compound; theory; remark; valence band offset [eV]; conduction band offset [eV]
In2PAs on Al3GaSb4 at −1.7% strain, cation first; VASP (PBE); positive if it keeps its carrier in the second material; 0.469; -0.707
cation-first Al₃InAs₂Sb₂/AlGa₃Sb₄ interface with AlGa₃Sb₄ under +0% strain; VASP (LAK); positive if it keeps its carrier in the second material; 0.397; -0.119
CdS on +2.5%-strained GaAs (anion first); our DFT code (r2SCAN); positive if it keeps its carrier in the second material; 0.854; 0.201
cation-first GaIn₃As₂Sb₂/InAs interface with InAs under +0.8% strain; VASP (LAK); positive if it keeps its carrier in the second material; -0.401; 0.0918
InP on Ge at +1.8% strain, cation first, with Sn–Al pairs; VASP (LAK); positive if it keeps its carrier in the second material; 1.15; 0.167
cation-first GaSb/AlGa₃Sb₄ interface with AlGa₃Sb₄ under +0% strain; our DFT code (LDA); positive if it keeps its carrier in the second material; -0.112; -0.215
cation-first MgZnSeTe/Ga₂In₂PAs₃ interface with Ga₂In₂PAs₃ under +0% strain; our DFT code (PBE); positive if it keeps its carrier in the second material; 0.852; 0.282
cation-first MgCd₃S₃Te/GaIn₃As₄ interface with GaIn₃As₄ under −1.15% strain; VASP (LAK); positive if it keeps its carrier in the second material; 1.40; -0.300
cation-first Ga₃InAs₂Sb₂/InAs interface with InAs under −1.2% strain; our DFT code (r2SCAN); positive if it keeps its carrier in the second material; -0.315; 0.166
CdS on +2.5%-strained GaAs (anion first, with Ga–Te pairs); our DFT code (r2SCAN); positive if it keeps its carrier in the second material; 0.981; 0.0740
MgCd3SSe3 on GaIn3As4 at +0% strain, cation first; HSE06 with PBE spin-orbit shift and PBE potential alignment; positive if it keeps its carrier in the second material; 1.53; 0.0643
Al₃InAs₄ on +1%-strained AlGaAsSb (anion first); our DFT code (LDA); positive if it keeps its carrier in the second material; 0.471; 0.281
cation-first AlGaP₂/GaAs interface with GaAs under −1% strain; our DFT code (PBE); positive if it keeps its carrier in the second material; 0.593; 0.240
Ge on strained GaInAs₂ (ε = −1%, cation first); VASP (LAK); positive if it keeps its carrier in the second material; -0.710; 0.173
SiGe on Ge at −2.5% strain, with Si–Si pairs; our DFT code (r2SCAN); positive if it keeps its carrier in the second material; 0.382; -0.104
cation-initiated Al₃InP₃As on germanium strained by −1.6%; VASP (LAK); positive if it keeps its carrier in the second material; 1.62; -0.255
Al4AsSb3 on GaIn3As4 at +0.8% strain, cation first; HSE06 with PBE spin-orbit shift and PBE potential alignment; positive if it keeps its carrier in the second material; -0.0839; 0.945
cation-first AlSb/AlGaSb₂ interface with AlGaSb₂ under −1% strain; our DFT code (LDA); positive if it keeps its carrier in the second material; 0.191; 0.514
AlInAs2 on AlIn3As4 at +0.25% strain, cation first, with Ge–Ge pairs; our DFT code (LDA); positive if it keeps its carrier in the second material; 0.303; -0.0194
AlIn₃As₄ on +0%-strained AlGa₃Sb₄ (anion first); our DFT code (PBE); positive if it keeps its carrier in the second material; 0.471; -0.644
SiGe/Si₂Ge₅Sn with Si₂Ge₅Sn under −1.6% strain; VASP (LAK); positive if it keeps its carrier in the second material; 0.300; 0.0171
cation-initiated Ga₄As₃Sb on germanium strained by +1%; our DFT code (LDA); positive if it keeps its carrier in the second material; 0.444; -0.170
Ga3InAs2Sb2 on Ga3InAs4 at −1.2% strain, cation first; our DFT code (PBE); positive if it keeps its carrier in the second material; -0.547; -0.0776
MgZnSe₂ on +0%-strained Ga₃InAs₄ (anion first); our DFT code (r2SCAN); positive if it keeps its carrier in the second material; 0.858; 0.996